{"compound": "4H-silicon carbide", "system": "B incorporated on the C sublattice paired with Mg incorporated on the Si sublattice (BC–MgSi), most favourable atomic arrangement for each defect charge", "method": "HSE06", "remark": "not checked against measurements", "relaxation volume for q = -2, EF at the VBM [Å3]": 12.5, "relaxation volume (charge state -2, electron reservoir at the CBM) [Å3]": 11.7, "change in formation energy per unit tensile biaxial strain in the (001) plane for charge state -2 with the Fermi level at the valence band maximum [meV/%]": -361, "strain coefficient of the formation energy for uniaxial stress along [100], tension positive, charge state q = -2, EF = VBM [meV/%]": -143}
{"compound": "baddeleyite-type hafnium oxide", "system": "Ca incorporated on the Hf sublattice paired with Nb incorporated on the Hf sublattice (CaHf–NbHf), most favourable atomic arrangement for each defect charge", "method": "HSE06", "remark": "the pair may not be bound; not checked against measurements", "relaxation volume for q = -3, EF at the VBM [Å3]": 11.4, "relaxation volume (charge state -3, electron reservoir at the CBM) [Å3]": 11.2}
{"compound": "bixbyite scandium oxide", "system": "Mg incorporated on the Sc sublattice paired with an O monovacancy (MgSc–VO), most favourable atomic arrangement for each defect charge", "method": "HSE06", "remark": "not checked against measurements", "relaxation volume for q = -1, EF at the VBM [Å3]": -0.5, "relaxation volume (charge state -1, electron reservoir at the CBM) [Å3]": -1.8, "lowest (most negative or least positive) strain derivative of the formation energy among defect orientations, (001) biaxial tension, charge state -1, Fermi level at the valence band maximum [meV/%]": 2, "upper bound over defect orientations of the formation energy change per unit tensile biaxial strain in the (001) plane, charge -1, Fermi level at VBM [meV/%]": 16, "minimum ∂E_form/∂ε over orientations, uniaxial tension along [110] with lateral relaxation, charge state -1, Fermi level at Ev [meV/%]": -5, "max ∂E_form/∂ε for [110] uniaxial stress, tension positive, maximum taken over orientations, charge state q = -1, εF = VBM [meV/%]": 13}
{"compound": "cassiterite (tin dioxide)", "system": "Rh incorporated on the Sn sublattice (RhSn), most favourable atomic arrangement for each defect charge", "method": "r²SCAN", "remark": "not checked against measurements", "relaxation volume of the defect with charge 0 [Å3]": -4.5}
{"compound": "zinc-blende ZnTe", "system": "Bi incorporated on the Zn sublattice (BiZn), most favourable atomic arrangement for each defect charge", "method": "r²SCAN", "remark": "not checked against measurements", "relaxation volume of the defect with charge 0 [Å3]": 28.3, "biaxial strain coefficient of the formation energy, (001) plane, tensile strain positive, charge state q = 0 [meV/%]": -81, "lowest slope of formation energy vs. tensile strain among defect orientations, uniaxial stress along [110], charge 0 [meV/%]": -50, "rate of change of the formation energy with uniaxial-stress tensile strain along [110], q = 0, highest value over orientations [meV/%]": -30}
{"compound": "alpha-quartz silica", "space_group": "P3221", "system": "Ga incorporated on the Si sublattice paired with S incorporated on the O sublattice (GaSi–SO), most favourable atomic arrangement for each defect charge", "method": "HSE06", "remark": "not checked against measurements", "relaxation volume for q = -1, EF at the VBM [Å3]": 31.3, "relaxation volume (charge state -1, electron reservoir at the CBM) [Å3]": 14.5, "change in formation energy per unit tensile biaxial strain in the (001) plane for charge state -1 with the Fermi level at the valence band maximum [meV/%]": -127, "minimum ∂E_form/∂ε over orientations, uniaxial tension along [100] with lateral relaxation, charge state -1, Fermi level at Ev [meV/%]": -89, "max ∂E_form/∂ε for [100] uniaxial stress, tension positive, maximum taken over orientations, charge state q = -1, εF = VBM [meV/%]": -34}
{"compound": "wurtzite zinc oxide", "system": "Ta incorporated on the Zn sublattice (TaZn), most favourable atomic arrangement for each defect charge", "method": "DD-r²SCAN", "remark": "not checked against measurements", "relaxation volume for q = +3, EF at the VBM [Å3]": 18.3, "relaxation volume (charge state +3, electron reservoir at the CBM) [Å3]": 25.8, "change in formation energy per unit tensile biaxial strain in the (001) plane for charge state +3 with the Fermi level at the valence band maximum [meV/%]": -285, "strain coefficient of the formation energy for uniaxial stress along [100], tension positive, charge state q = +3, EF = VBM [meV/%]": -78}
{"compound": "scandium trialuminide", "space_group": "Pm-3m", "system": "Br hopping between interstitial positions, stable configuration: substitutional Br plus the Al it ejects, evaluated at the highest-energy saddle for three-dimensional diffusion, 3 Al and 2 Sc around Br, host Al shifted out of lattice positions", "method": "r²SCAN", "remark": "rough, from a coarse k-mesh", "Ω_rel [Å3]": 42.3}